Computed values

crystal & space group & case & theory & result \\
\hline
Ge$_{2}$Sn & P3m1 & neutral Ge vacancy defect ($\mathrm{v_{Ge}}$) (site 7 of 8), 36-atom simulation cell & DFT-PBE & density of states within about 0.4 eV of the Fermi level 0.236 states/eV per atom \\
Ga$_{4}$P$_{2}$AsSb & R3m & (11-20) surface, 4.1 Å thick & DFT-r2SCAN & electron affinity 3.61 eV \\